1. SnPb (space group P4/mmm): LDA (remark: doubtful) alloy formation energy referenced to the Fm-3m phases of lead and tin 12.87 meV/atom